Calculated properties

Crystal  Symmetry  experiment  Functional  Result
rhombohedral Mn2LiKF6  R3, No. 146  -  r2SCAN+U shifted to the HSE06 gap  onset of direct absorption at 1 per μm 6.19 eV; theoretical onset above band gap 0.95 eV; onset of direct absorption at 10 per μm 6.86 eV; direct absorption at 589 nm 0.00 per μm; efficiency of an ideal solar cell 0.5 μm thick by direct absorption 0.0 %
hexagonal Au2Pt3Sr  P6/mmm, No. 191  -  DFT (r2SCAN)  states at the Fermi level 0.51 per eV per atom
tetragonal ScBi2O4I  P4/mmm, No. 123  -  DFT (r2SCAN)  hole mass (in the ab plane) 0.44 m_e
triclinic C28H28CoN2O12  P-1, No. 2  -  hybrid DFT (HSE06)  theoretical least direct gap 3.25 eV
monoclinic PuTb2Ca3N6  C2/m, No. 12  -  DFT (r2SCAN)  volume 14.8 Å³ per atom
monoclinic FeSr2O4  P21/c, No. 14  -  r2SCAN+U  distance to the next valence band of its spin 0.00 eV
orthorhombic Au3Ag2La2  Cmcm, No. 63  -  DFT (r2SCAN)  permittivity at 633 nm (ε1) -8.1; permittivity at 633 nm (ε2) 14
(H3O)BePO4  Pna21  -  r2SCAN shifted to the HSE06 gap  refractive index at long wavelengths 1.55; electronic permittivity 2.41; refractive index at 589 nm 1.56; birefringence at long wavelengths 0.053; birefringence at 589 nm 0.054; Abbe number 95
tetragonal Al4Au3ScLa2  P-4m2, No. 115  -  DFT (r2SCAN)  electrons per atom (filled shells, Au 5d) 9.5; band centre from the Fermi level (filled shells, Au 5d) -5.29 eV; electrons per atom (filled shells, Al 3p) 2.4; band centre from the Fermi level (filled shells, Al 3p) -2.49 eV
monoclinic CrPS4  C2/m, No. 12  -  r2SCAN+rVV10  electrons per atom (filled shells, Cr 3d) 4.8; band centre from the valence band top (filled shells, Cr 3d) -2.45 eV; electrons per atom (filled shells, P 3p) 2.8; electrons per atom (filled shells, S 3p) 4.4; band centre from the valence band top (filled shells, S 3p) -3.31 eV
tetragonal Mn3V2Zr  P4/mmm, No. 123  -  DFT (r2SCAN)  interband ε2 (3 eV) 19; interband ε2 (5 eV) 9.8
CrTiF6  I4/mmm  -  r2SCAN+U  electron mass (in the ab plane) 37 m_e
hexagonal Ga3Ti5Mg  P63/mcm, No. 193  -  DFT (r2SCAN)  net magnetic moment 0.00 μB per atom
hexagonal Sn2Pd4CaSr  P-6m2, No. 187  -  DFT (r2SCAN)  nearest neighbours (Pd–Sn) 2.71 Å; nearest neighbours (Ca–Pd) 2.89 Å; nearest neighbours (Sr–Pd) 3.15 Å
hexagonal TaYB4  P6/mmm, No. 191  -  DFT (r2SCAN)  colour CIELAB (L*) 77; colour CIELAB (a*) 1; colour CIELAB (b*) 3; colour CIELAB (C*) 3
cubic Bi5Gd3O12  I-43m, No. 217  -  DFT (r2SCAN)  shear modulus 40.4 GPa; Young's modulus 101 GPa; Poisson ratio 0.25; density 8.35 g/cm³; hydrostatic bulk modulus 66.4 GPa; universal anisotropy index 0.15
orthorhombic Al3Ga8Y3  Immm, No. 71  -  DFT (r2SCAN)  width of hyperbolic range 0.00 eV; mean interband ε2 from 800 to 2500 nm 65
rhombohedral In2BaP2  R-3m, No. 166  -  r2SCAN+rVV10 shifted to the HSE06 gap  refractive index at 589 nm (across c) 3.85; refractive index at 589 nm (along c) 4.35
Mg3Ag4Zn2In2  P-3m1  -  DFT (r2SCAN)  electrons per atom (filled shells, In 5p) 2.7; band centre from the Fermi level (filled shells, In 5p) -3.23 eV
triclinic Np2AgTl2Se6  P-1, No. 2  -  r2SCAN+rVV10  mean Bader basin volume (Tl) 30.9 Å³; mean Bader basin volume (Ag) 19.9 Å³; mean Bader basin volume (Np) 20.2 Å³; mean Bader basin volume (Se) 33.2 Å³
orthorhombic AlRu5Sc6  Immm, No. 71  -  DFT (r2SCAN)  states at the Fermi level per eV per atom of its element (Sc 3d) 0.31; states at the Fermi level per eV per atom of its element (Ru 4d) 0.25; states at the Fermi level per eV per atom of its element (Al 3p) 0.35
tetragonal Pt4CaSb2  P42/mnm, No. 136  -  DFT (r2SCAN)  theoretical band gap with spin-orbit coupling 0.00 eV
monoclinic Tl3LiSb2Se6  C2/m, No. 12  -  r2SCAN+rVV10  electrons per atom (filled shells, Tl 6s) 1.7; band centre from the Fermi level (filled shells, Tl 6s) -4.78 eV; electrons per atom (filled shells, Tl 6p) 1.2; electrons per atom (filled shells, Sb 5s) 1.8; band centre from the Fermi level (filled shells, Sb 5s) -8.63 eV; electrons per atom (filled shells, Sb 5p) 2.5
Ba2Ag2ZnO2Se2  Cmce  -  DFT (r2SCAN)  shear modulus 31.2 GPa; Young's modulus 79.1 GPa; Poisson ratio 0.27; density 6.68 g/cm³; hydrostatic bulk modulus 55.5 GPa; universal anisotropy index 0.20
YTaAl  P4/nmm  -  DFT (r2SCAN)  resistivity times mean free path along worst axis 82.2 ×10⁻¹⁶ Ω m²
monoclinic NiSO4  P21/m, No. 11  NiSO4 (orthorhombic, Cmcm): ordered moment 2.1 μB (for Ni, 4.2 K)  hybrid DFT (HSE06)  sizes of the largest moments within atomic spheres (Ni) 1.73 μB
tetragonal Rh2La2AsPO2  P4mm, No. 99  -  DFT (r2SCAN)  spin polarisation of current 17 %
cubic MnPb2TeO6  Fm-3m, No. 225  -  r2SCAN+U  gap slope with pressure -14.9 meV/GPa; theoretical gap slope with log volume 2.08 eV; theoretical least direct gap slope with log volume 2.08 eV; log moment slope with log volume 0.09; hydrostatic bulk modulus 140 GPa
rhombohedral LuOCl  R-3m, No. 166  -  r2SCAN+rVV10  field gradient Vzz (Lu) 4.61 ×10²¹ V/m²; field gradient's asymmetry (Lu) 0.00; quadrupole coupling size (Lu) 389 MHz; highest NQR line (Lu) 83.4 MHz; field gradient Vzz (O) -1.63 ×10²¹ V/m²; field gradient's asymmetry (O) 0.00
tetragonal Fr4PoSe  P4/mmm, No. 123  -  r2SCAN shifted to the HSE06 gap + SOC  refractive index at long wavelengths 2.06; electronic permittivity 4.24; refractive index at 589 nm 2.33; birefringence at long wavelengths 0.017; birefringence at 589 nm 0.065; onset of direct absorption at 1 per μm 1.82 eV
rhombohedral RuLa2Ba  R3m, No. 160  -  DFT (r2SCAN)  wavelength (dip in reflectance) 670 nm; reflectance (dip in reflectance) 50 %
Sc4Pd3Ge  R-3m  -  DFT (r2SCAN)  theoretical band gap 0.00 eV